GGA-PBEsol gives MoFe2B4 in Immm (uniaxial strain ∥ [001]: +1.5%) a longest distance from Mo to its first shell of neighbours of 2.467 Å and a mean transverse strain of -0.390 %.